First-principles data

zincblende boron nitride, V_B defect, charge -2, spin 1/2, about C3v symmetry, nucleus: B with 4 N at 1.56 to 1.57 Å, 2.86 Å from the atom with the most spin, mean of 3 alike / HSE06 (remark: in a test radical the isotropic part was over 25% off the all-electron value) / isotropic ¹¹B hyperfine coupling a -2.14 MHz / axial ¹¹B hyperfine coupling b (A∥ = a + 2b) 0.79 MHz